Simulation summary

| Crystal | Symmetry | Case | Theory | Result |
|---|---|---|---|---|
| Ni17BeGe6 | P4/nmm | (001) surface, no spin | r2SCAN | surface energy 2.24 J/m^2 |
| Ag₈SF₆ | R3̄ | - | r2SCAN | shear modulus 5 GPa; Young's modulus E 15 GPa |
| (100) TbCrO₄ surface | I4₁/amd | - | r2SCAN+rVV10 | vacuum work function 5.04 eV |
| KBa₂SrTi₂Ta₂O₁₂ | P4̄m2 | - | r2SCAN | root-mean-square band velocity at E_F 3.88 10⁵ m/s; a-axis plasma frequency 2.51 eV; plasma frequency ω_p along b 2.51 eV; ħω_p,c 2.50 eV |
| Mg6GaGe2 | P-62m | (30-32) surface | r2SCAN | surface energy 0.81 J/m^2 |
| TaVO₅ | Pnma | - | r2SCAN+U+rVV10 | E_form -2.72 eV atom⁻¹ |
| Cu₂GeO₃ | P1̄ | - | r2SCAN | volume per atom 12.1 Å3/atom |
| BeGeN₂ | Pmc2₁ | - | HSE06 | E_form -0.69 eV atom⁻¹ |
| MgCu2-type ZrFe₂ | - | - | phonons alone in PBEsol, with the spins held in order, at 300 K | electron-phonon resistivity ρ_e-ph at T = 300 K 25.84 μΩ-cm; electronic mean free path ℓ (300 K, phonon scattering only) 5.8 nm |
| NaCaTi₂W₂Co₄GeAs₅ | Pm | - | r2SCAN | lattice contribution to the thermal conductivity along a at 300 K (Boltzmann transport, r2SCAN functional) 10.13 W/m·K; κ_L along b at 300 K (r2SCAN, phonon BTE) 11.01 W/m·K; κ_L along c at 300 K (r2SCAN-BTE) 2.69 W/m·K; MFP below which phonons contribute 50% of κ_lat at 300 K (r²SCAN, BTE) 38.5 nm; κ_L (avg., isotopically pure, 300 K, r2SCAN-BTE) 7.88 W/m·K; four-phonon scattering fraction for heat-carrying modes at 300 K from the Boltzmann transport equation with r2SCAN 3.8 % |
| Re₄Al₃ | P4/nmm | - | r2SCAN | calculated density 13.87 g/cm3; formation energy ΔE_cp relative to the most competing phases 9 meV per atom; cohesive energy E_c 6.18 eV atom⁻¹; density of states at the Fermi level 0.29 per eV per atom |
| CoZnIn₂ | P4₂/mnm | - | r2SCAN | compression modulus 93 GPa |
| ThTeSe₂ | Pm | - | vdW-DF-cx | calculated density 7.12 g/cm3; formation energy ΔE_cp relative to the most competing phases 79 meV per atom |
| ordered GeSe₀.₅S₀.₅ | Pmc2₁ | - | r2SCAN+rVV10 | E_form -0.24 eV atom⁻¹ |
| Hf2BeAs2 | P63/mmc | (10-12) surface | r2SCAN | surface energy 0.62 J/m^2 |
| Ti₂Nb₂CN₃ | R3̄m | - | r2SCAN | compression modulus 295 GPa |